Calculated properties

formula  symmetry  case  functional  remark  result
clean m-HfO₂(1̄11)  -  Ti atom (in Cl3Ti; bonded to 3 Cl, and to 2 O of the surface) of the adsorbed product of the step TiCl3* → TiCl2* + Cl* (earlier: TiCl4 dissociates at its bond to Cl), coverage 0.76 per nm²  PBEsol ΔSCF on r²SCAN+rVV10 geometries  its lab check passed, but had no case like this; its calibration, in a metal, may not carry over; the product may have lower forms; less sure, as electrons probably drifted into a level that the hole pulls down; less sure for a transition metal in a compound  Ti 2p3/2 core ionization energy (relative to the vacuum level of the surface with no adsorbate, calibrated using one experimental peak) 462.66 eV
baddeleyite (zirconium oxide)  -  chlorine–fluorine complex (Cl_O–F_O), charge +1, spin 1/2, on the O site with 3 Zr at a mean 2.09 Å and the O site with 3 Zr at a mean 2.09 Å, about C1 symmetry, nucleus: O with 4 Zr at 2.14 to 2.27 Å, 2.17 Å from the atom with the most spin  r²SCAN on HSE06 geometries  in a test radical the isotropic part was over 25% off the all-electron value  a_iso(¹⁷O) -0.23 MHz; A_dip(¹⁷O) (A∥ = A_iso + 2A_dip) -2.93 MHz
aqueous cleavage of the Si-O bond of Si(OH)2-O in the ring Si(OH)2O(SiH2O) (a cluster model of strained SiO2) by OH⁻ with N(CH3)4⁺  -  3 further explicit waters, etchant at 1 mol/L, its parts already together, associative path  ωB97M-V/SMD//B3LYP-D4  this method missed its lab check; the change with temperature is unreliable  Gibbs free energy of activation ΔG‡ at 80 °C for the greatest climb from the reactants or any previously reached minimum 38.1 kJ mol⁻¹; log₁₀(k_TST/s⁻¹) per bond (80 °C, [preassociated etchant] = 1 M) 7.2
an O vacancy near the interface of amorphous HfO2 on monolayer WSe2  -  4.6 Å into the amorphous HfO2 from interface 1, at a site bonded to 4 Hf  r²SCAN+rVV10  one site in one model; a metastable level in HSE06; the same calculation in HSE06 missed its lab check  (+1/0) charge transition level above the VBM of monolayer WSe₂ 1.33 eV
c-Si (Fd-3m) at a substitutional S doping level of 3.9×10²⁰ cm⁻³ (atomic fraction 0.781%)  -  periodic array of neutral dopants, at the undoped r2SCAN lattice  r²SCAN  -  mean linear eigenstrain of the cell -0.020 %; Δa/a per unit doping concentration -0.51 Å3
rhombohedral BaTiO3  R3m  Sn on Ba's site  r²SCAN with HSE06 band edges  -  E_ZPL (electron capture, initial charge +2) 2.19 eV; lattice relaxation energy for electron capture by the +2 charge state 1.38 eV; average phonon energy for electron capture in charge state +2 48 meV; classical nonradiative multiphonon (NMP) barrier for electron capture in charge state +2 0.12 eV; full width at half maximum of the emission band at 300 K for electron capture at charge +2 0.71 eV
rutile stannic oxide  P4₂/mnm, No. 136  aluminum–zinc complex (Al_Sn–Zn_Sn), charge -2, spin 1/2, about Cs symmetry, nucleus: Sn with 6 O at 1.99 to 2.12 Å, 3.67 Å from the atom with the most spin  DD-PBE0 on HSE06 geometries  -  atomic spin population (Voronoi partitioning) 0.000 electrons
the reaction Rh(CH2CHCHCH2)(Cp)* + H* → Rh(CH2CHCHCH2)* + CpH* on Rh(100)  -  -  harmonic transition-state theory on r²SCAN+rVV10//rev-vdW-DF2  the same calculation in rev-vdW-DF2 missed its lab check on barriers; the saddle is only one stage's, and another may be higher; DFT didn't follow the whole path  log10 of the reverse rate constant in s⁻¹ at 300 °C, per site at unit coverages 5.1
amorphous In-Zn-O with In:Zn = 1:5  -  O atom (bonded to 4 Zn; 3.16 Å from the defect) at an O vacancy (charge +2; the missing O was bonded to 2 In and 2 Zn; nearest metals Zn at 2.3 Å, Zn at 2.4 Å, In at 2.4 Å, In at 2.7 Å and Zn at 2.9 Å)  r²SCAN  such values missed their lab check; a learned potential made the glass  oxygen-17 quadrupolar coupling C_Q 2.99 MHz; asymmetry parameter of the nuclear quadrupole interaction 0.84
ZrO₂ in the tetragonal P42/nmc structure with Sc replacing 12.5% of the cations, charge-balanced by vacancies on 3.12% of the O sites  -  clamped to the polar phase's (111) plane at +2% biaxial strain, in its own lowest orientation, one quasi-random Zr28Sc4O62 cell  r²SCAN+rVV10  not checked against measurements; the tetragonal cell is distorted, and is tetragonal only on average  pseudocubic short-axis length 5.105 Å; pseudocubic lattice parameter bpc, with apc ≤ bpc ≤ cpc 5.126 Å; maximum pseudocubic lattice parameter 5.204 Å
(100)-oriented Si₀.₅Ge₀.₅ with a bare surface (tilted dimers, p(2×2) superstructure)  -  C atom (in C8H13Pt; bonded to 3 H and C) of reacted Pt(MeCp)Me3 (split into C8H13Pt (on Ge and Si) and CH3 (on Si)), coverage 0.82 per nm²  r²SCAN ΔSCF on r²SCAN+rVV10 geometries  not checked against measurements; one random arrangement of the alloy; other products may be lower  core-level C 1s binding-energy shift (relative to C bonded to 3 H and C in gaseous Pt(MeCp)Me3) -0.52 eV; initial-state part of the C 1s shift (relative to C bonded to 3 H and C in gaseous Pt(MeCp)Me3) 1.00 eV; final-state (screening) part of the C 1s shift (relative to C bonded to 3 H and C in gaseous Pt(MeCp)Me3) -1.52 eV
gaseous SiMe3(CH2tBu)  -  name: trimethyl(neopentyl)silane  binary-encounter-Bethe (BEB) theory on G0W0 levels//ωB97X-D3(BJ)  not checked against measurements  ⟨σ_ion v⟩ for Maxwellian electrons at kT_e = 2 eV 5.1e-16 m³/s; ⟨σ_ion v⟩ for Maxwellian electrons at kT_e = 3 eV 4.9e-15 m³/s; ⟨σ_ion v⟩ for Maxwellian electrons at kT_e = 5 eV 3.5e-14 m³/s; ⟨σ_ion v⟩ for Maxwellian electrons at kT_e = 10 eV 1.9e-13 m³/s
the reaction SiH4* → SiH3* + H* on Ru(0001) precovered with 3.1 Me-amd per nm²  -  1.59 nm² cell, Me-amd: N,N'-dimethylacetamidinate  harmonic transition-state theory on optB88-vdW//rev-vdW-DF2  the same calculation in rev-vdW-DF2 missed its lab check on clean surfaces' barriers; any barrier to entering the layer is left out  common logarithm of the reaction probability per surface collision from the gas phase at 300 °C, layer blocking not included 0.0
the reaction SiH4* → SiH3* + H* on Si-terminated IrSi(011) (axes b < a < c) precovered with 2.5 CH2CHCH2 per nm²  -  1.57 nm² cell  harmonic transition-state theory on rev-vdW-DF2  this method missed its lab check on clean surfaces' barriers  log10 of the forward rate constant in s⁻¹ at 200 °C 10.3; log10 of the forward rate constant in s⁻¹ at 300 °C 10.4; log10 of the forward rate constant in s⁻¹ at 400 °C 10.5; log10 of the reverse rate constant in s⁻¹ at 300 °C, per site at unit coverages -4.6
trigonal Ta₂N (ditantalum nitride)  P3̄m1, No. 164  free-standing 0.82 nm diameter [10-10] nanowire, 21 atoms per repeat, as Ta14N7, 300 K, current along the wire  r²SCAN  not checked against measurements; magnetic here, unlike the bulk, perhaps spuriously; another spin state competes  ballistic conductance at E − EF = -0.2 eV 1.94 G₀; ballistic conductance at E − EF = -0.1 eV 1.81 G₀; ballistic conductance at E − EF = +0.1 eV 1.12 G₀; ballistic conductance at E − EF = +0.2 eV 1.85 G₀
Mo(OH)₄(H₂O)₂ + C₆H₆O₂ = Mo(C₆H₄O₂)(OH)₂(H₂O)₂ + 2 H₂O (aqueous)  -  ligand, in any protonation state: catecholate  PBE0-D3(BJ)/SMD//B3LYP-D4 with no outer waters  not checked against measurements, and ωB97M-V/SMD's mean absolute error on binding constants is 9.3 log units  decadic logarithm of Keq at 25 °C 8.9
Al–Cl bond cleavage in adsorbed AlCpCl2 to AlCpCl* + Cl* on RuAl(110) with mixed Al/Ru termination  -  -  rev-vdW-DF2  this method missed its lab check; an adsorbate's ring lies on the surface, and has nearly left its metal; the top lies below the separated reactants or products  barrier height from the adsorbed reactant to the transition state 0.26 eV
gas-phase addition Mo((CH3)3CN)2Cl2 + SiH4 → Mo((CH3)3CNH)((CH3)3CN)(SiH3)Cl2  -  -  transition-state theory with Eckart tunneling on ωB97M-V//ωB97X-D3(BJ)  not checked against measurements; may be far slower at low pressure  log10 per-collision reaction probability (HPL, 100 °C) -21.7; log10 per-collision reaction probability (HPL, 200 °C) -18.2; log10 per-collision reaction probability (HPL, 300 °C) -15.8; log10 per-collision reaction probability (HPL, 400 °C) -14.1
AlBrCl₂ on Al-terminated D0₂₃-ZrAl₃(110)  -  -  detailed balance with unit sticking on r²SCAN+rVV10//rev-vdW-DF2  the same calculation in rev-vdW-DF2 missed its lab check on binding energies  log₁₀ of the desorption rate coefficient in s⁻¹ at 200 °C -7.2; log₁₀ of the desorption rate coefficient in s⁻¹ at 300 °C -3.0; log₁₀ of the desorption rate coefficient in s⁻¹ at 400 °C -0.1
amorphous Ga-Zn oxide (Ga:Zn = 1:1)  -  Ga atom (bonded to 4 O; 2.52 Å from the defect) at an O vacancy (charge +2; the missing O was bonded to 3 Ga; nearest metals Ga at 1.8 Å, Ga at 2.2 Å, Ga at 2.5 Å, Zn at 2.9 Å and Zn at 3.8 Å)  r²SCAN  such values missed their lab check; a learned potential made the glass; includes a lasting rearrangement of the glass; the sign means little, as η is near 1  C_Q(⁷¹Ga) 31.1 MHz; asymmetry parameter of the nuclear quadrupole interaction 0.92
interstitial O near the interface of HfO2 on GaN(0001)  -  3.5 Å into the amorphous HfO2 from interface 1, the Ga face, (0001), of GaN against HfO2, bonded to 3 Hf + 1 O at charge 0, bonded to 4 Hf at charge -2  HISS  one site in one model; includes a wider rearrangement of the stack; not converged with the cell's size; the same calculation in HSE06 missed its lab check  E(0/-2) − EV, with EV of GaN 0.89 eV
SiH₃SiH₂SiH₂ on the PF₃-modified CoSi₂(111) slab (silicon termination, initial PF₃ surface density 1.8 per nm²)  -  1.12 nm² cell  RPBE//rev-vdW-DF2  the same calculation in rev-vdW-DF2 missed its lab check on clean surfaces; a pose with a barely broken bond is lower; an adsorbed state may be short-lived  weakening of adsorption relative to the clean surface (positive if weaker) 0.12 eV
additional palladium atom in the amorphous Ru₇₀Ta₃₀ matrix  -  relaxed from the largest voids, mean over sites  r²SCAN  a learned potential made the glass  Bader partial charge of palladium at rest, not at the saddle point -0.73 e; Bader volume of Pd at rest 16.0 Å3; Pd magnetic moment at the energy minimum 0 μB; shortest Pd–X distance (X = any atom), relaxed geometry 2.52 Å
hexagonal BN (boron nitride)  P6₃/mmc, No. 194  layered hexagonal structure, in tension along [2-1-10], other stresses relaxed  r²SCAN+rVV10  past the first instability in r2SCAN+rVV10  relative change in volume ΔV/V0 under 25% tensile strain 14.7 %; relative change in volume ΔV/V0 under 27.5% tensile strain 15.3 %; relative change in volume ΔV/V0 under 30% tensile strain 16.0 %; relative change in volume ΔV/V0 under 32.5% tensile strain 15.9 %; relative change in volume ΔV/V0 under 35% tensile strain 15.3 %; relative change in volume ΔV/V0 under 37.5% tensile strain 14.4 %
amorphous InGaZnO₄ surface with 6.9 OH groups per nm²  -  band of the Si-H stretch of SiH2 bonded to N and O (the higher in wavenumber of 2 such; one mode per cell) at the reacting site before the step O-SiH2(NEt2)* + H2O → O-SiH2(OH)* + HNEt2 (earlier: SiH2(NEt2)2 binds at O-H and loses NEt2 as HNEt2), 1.2 nm² cell  r²SCAN+rVV10  such values missed their lab check in r2SCAN+rVV10; one small patch, and a learned potential made the glass  harmonic frequency ω 2195 cm^-1; anharmonicity-corrected wavenumber (Morse model) 2117 cm^-1; harmonic freq. (deuterated, H → D) 1579 cm^-1
shorted capacitor of tetragonal (P42/nmc) HfO2 (100) between O-ended RuO2(100) electrodes  -  8 cation planes thick, clamped to the polar phase's lattice, pseudocubic indices, fourfold axis in the plane along the polar phase's long axis, rutile RuO2 strained to fit the film, abrupt single-domain model  r²SCAN+rVV10  not checked against measurements; the film's middle turned polar; an electrode reconstructed; an energy is sensitive to spin; an electrode reconstructed in the reference capacitor  ΔE vs. the same capacitor with a polar film -46 meV per formula unit
interface model 3 of SiO₂ on Si(001)  -  Si dangling bond (backed by three Si, a centre of the Pb family) near the interface, 0.9 Å into the Si from interface 1, total charge +1, reaction: Si-F → bare Si + F in a nearby bond  r²SCAN  one path at one site in one model; more than one step, with one saddle converged; not checked against measurements  ETS (ref. neutral passivated site + h⁺ at the Si VBM) 3.19 eV
H₂ adsorbed on Si-terminated MnP-structured RhSi(011) (b < a < c) precovered with 8.8 Cl nm⁻²  -  1.58 nm² cell  rev-vdW-DF2  -  net QTAIM charge on the adsorbate 0.04 e; adsorbate-induced work function change -0.04 eV; maximum harmonic vibrational wavenumber of the adsorbate 3183 cm^-1
cubic yttrium(III) oxide  Ia3̄, No. 206  yttrium vacancy (V_Y), on the Y site with 6 O neighbours at a mean 2.28 Å, net spin 1 μB at charge 0 and 0 μB at charge -1  HSE06  one charge is never the lowest (negative U); such values missed their lab check  Franck–Condon shift dFC in charge state 0, from the geometry of charge state -1 1.50 eV; Huang–Rhys factor in charge state 0, starting from the geometry of charge state -1 37; effective phonon energy at charge 0, 0/-1 configuration coordinate 37 meV; Franck–Condon shift dFC in charge state -1, from the geometry of charge state 0 1.60 eV; Huang–Rhys factor in charge state -1, starting from the geometry of charge state 0 40; effective phonon energy at charge -1, 0/-1 configuration coordinate 36 meV
rhombohedral perovskite lanthanum aluminum oxide  -  calcium–hydrogen complex (Ca_La–Hᵢ), in its lowest form at each charge  HSE06  rough, as the host's stress is far from linear; not checked against measurements  formation energy relative to the unstrained crystal at -1.5% hydrostatic volume strain, defect charge 0 20 meV; formation energy relative to the unstrained crystal at +1.5% hydrostatic volume strain, defect charge 0 -23 meV; strain-induced shift in formation energy under +2% in-plane biaxial strain on (001), charge state q = 0 -92 meV; change in defect formation energy at +1% strain under uniaxial stress along [100] for charge state 0, most favorable orientation -2 meV
La_Al near the a-Al₂O₃/a-InGa₃Zn₂O₈ interface  -  0.4 Å into the amorphous InGa3Zn2O8 from interface 1, at a site bonded to 5 O  HSE06  one site in one model; a metastable level; the glass itself may hold the carrier; not converged with the cell's size; includes rebonding  vertical charge transition level above the VBM of amorphous InGa₃Zn₂O₈ (charge +1 → 0) 2.92 eV; relaxation energy after the vertical transition from charge +1 to 0 2.11 eV; mass-weighted distortion ΔQ (+1/0) 7.7 amu^½ Å
rutile germanium oxide  -  chromium at the germanium position (Cr_Ge), charge -1, spin 3/2, about D2h symmetry, nucleus: O with 2 Ge at 1.84 Å and 1 Cr at 1.96 Å, 1.96 Å from the atom with the most spin, mean of 2 alike  DD-PBE0 on HSE06 geometries  -  a_iso(¹⁷O) 4.60 MHz; A_dip(¹⁷O) (A∥ = A_iso + 2A_dip) -0.87 MHz; nuclear quadrupole coupling constant of ¹⁷O 7.30 MHz; atomic spin population (Voronoi partitioning) 0.020 electrons